Computed values

According to DFT (LDA), the (100) surface of MgAuZn2 (I-4m2) (12.2 Å film) has a density of states within about 0.2 eV of the Fermi level of 0.272 states/eV per atom.
At the r2SCAN+SOC level, the (111) surface of L12 Pt3Sn (Pm-3m) (11.6 Å film) shows a density of states within about 0.2 eV of the Fermi level of 0.672 states/eV per atom.
According to DFT (LDA), NiTi (Pnma, orthorhombic) has a density of states within about 0.2 eV of the Fermi level of 1.022 states/eV per atom.
According to mBEEF, a BaMg5Ga2(010) slab (Immm, orthorhombic) (thickness t = 12.2 Å) (remark: doubtful) has a density of states within about 0.2 eV of the Fermi level of 0.453 states/eV per atom.
According to DFT-PBEsol, an AuCu3Al2(001) slab (I41/amd, tetragonal) (thickness t = 17.2 Å) has a density of states within about 0.2 eV of the Fermi level of 0.294 states/eV per atom.
According to DFT-PBEsol, a Ca8Y(001) slab (I4/mmm, tetragonal) (thickness t = 8.2 Å) has a density of states within about 0.2 eV of the Fermi level of 1.528 states/eV per atom.
At the HISS level, a W4Cr5(110) slab (I4/mmm, tetragonal) (thickness t = 12.6 Å) shows a density of states within about 0.2 eV of the Fermi level of 0.500 states/eV per atom.
At the DFT (LDA) level, the (10-10) surface plane of Sc2C (discandium carbide) (P-3m1, trigonal) (thickness t = 5.7 Å) shows a density of states within about 0.2 eV of the Fermi level of 1.258 states/eV per atom.
At the DFT (r2SCAN) level, the (101) surface of Ti4RhCo (P4/mmm) (11.4 Å film) shows a density of states within about 0.2 eV of the Fermi level of 0.760 states/eV per atom, a spin polarisation near the Fermi level of 1.44 % and a largest spin moment on one atom of 1.269 μB.
According to hybrid DFT (HSE06), a (010)-oriented film of Mg2Zn3Al2 (~10 Å thick, indexed on the ordered crystal's axes) has a density of states within about 0.2 eV of the Fermi level of 0.366 states/eV per atom.
At the DFT-PBEsol level, an ordered Ba0.5Sr0.5F(11-20) slab (R-3m, rhombohedral) (thickness t = 11.0 Å) shows a density of states within about 0.2 eV of the Fermi level of 0.321 states/eV per atom.
At the mBEEF level, the (101) surface of Nb3Si2 (P4/mbm) (10.8 Å film) shows a density of states within about 0.2 eV of the Fermi level of 0.547 states/eV per atom.
At the DFT (r2SCAN) level, Au3AgZn4 (R-3m) shows a density of states within about 0.2 eV of the Fermi level of 0.230 states/eV per atom.
According to SOGGA, InAuNiSn (C2/m, monoclinic) has a density of states within about 0.2 eV of the Fermi level of 0.487 states/eV per atom.
At the hybrid DFT (HSE06) level, Sc2RhGeSi (C2/m, monoclinic) shows a density of states within about 0.2 eV of the Fermi level of 0.382 states/eV per atom.
At the hybrid DFT (HSE06) level, a NbW2Mo4(110) slab (Fmmm, orthorhombic) (thickness t = 6.4 Å) shows a density of states within about 0.2 eV of the Fermi level of 0.644 states/eV per atom.
At the DFT-PBEsol level, a (010)-oriented film of ordered Sr0.5Ca0.5Ga (~8 Å thick, indexed on the ordered crystal's axes) shows a density of states within about 0.2 eV of the Fermi level of 0.645 states/eV per atom.
According to DFT (LDA), a MgScZr(100) slab (I4mm, tetragonal) (thickness t = 8.0 Å) has a density of states within about 0.2 eV of the Fermi level of 1.180 states/eV per atom.
At the HISS level, the (110) surface plane of RuH (ruthenium monohydride) (Fm-3m, cubic) (thickness t = 5.6 Å) shows a density of states within about 0.2 eV of the Fermi level of 0.383 states/eV per atom.
According to DFT-PBEsol, the (100) surface of W5Mo4 (C2/m) (14.1 Å film) has a density of states within about 0.2 eV of the Fermi level of 0.837 states/eV per atom.
According to DFT (LDA), a fcc iridium(311) slab (Fm-3m, cubic) (thickness t = 3.5 Å) has a density of states within about 0.2 eV of the Fermi level of 1.643 states/eV per atom.
At the mBEEF level, a CaMgLaAg(110) slab (P4mm, tetragonal) (thickness t = 8.0 Å) shows a density of states within about 0.2 eV of the Fermi level of 0.858 states/eV per atom.
According to DFT (LDA), a Ni3Te2Se4(010) slab (C2/m, monoclinic) (thickness t = 7.3 Å) has a density of states within about 0.2 eV of the Fermi level of 0.578 states/eV per atom.
At the hybrid DFT (HSE06) level, the (001) surface of NiCu (I41/amd) (15.7 Å film) shows a density of states within about 0.2 eV of the Fermi level of 0.185 states/eV per atom, a spin polarisation near the Fermi level of -2.19 % and a largest spin moment on one atom of 0.954 μB.
At the r2SCAN+SOC level, the (001) surface of Zr8Au (I4/mmm) (6.3 Å film) (remark: doubtful) shows a density of states within about 0.2 eV of the Fermi level of 1.260 states/eV per atom.
At the hybrid DFT (HSE06) level, the (100) surface of Nb8Co (I4/mmm) (9.6 Å film) shows a density of states within about 0.2 eV of the Fermi level of 0.682 states/eV per atom, a spin polarisation near the Fermi level of 1.13 % and a largest spin moment on one atom of 1.899 μB.
At the DFT-PBEsol level, the (110) surface of Zr2Co3Si4 (Cmce) (7.2 Å film) shows a density of states within about 0.2 eV of the Fermi level of 0.803 states/eV per atom.
At the BLYP level, Cr2Mn (P-3m1, trigonal) shows a density of states within about 0.2 eV of the Fermi level of 1.438 states/eV per atom and a mean Fermi velocity of 3.182 10⁵ m/s.
According to hybrid DFT (HSE06), the (001) surface of A15 Fe (Pm-3n) (5.0 Å film) has a density of states within about 0.2 eV of the Fermi level of 0.442 states/eV per atom, a spin polarisation near the Fermi level of -36.53 % and a largest spin moment on one atom of 3.166 μB.
According to HSEsol, a TiCuAl(11-20) slab (P-6m2, hexagonal) (thickness t = 6.3 Å) has a density of states within about 0.2 eV of the Fermi level of 0.528 states/eV per atom.
At the rev-vdW-DF2 level, TaW2Mo (F-43m) shows a density of states within about 0.2 eV of the Fermi level of 0.424 states/eV per atom and a mean Fermi velocity of 7.690 10⁵ m/s.
At the r2SCAN+SOC level, a HfIrCuAl(110) slab (F-43m, cubic) (thickness t = 6.6 Å) (remark: doubtful) shows a density of states within about 0.2 eV of the Fermi level of 0.519 states/eV per atom.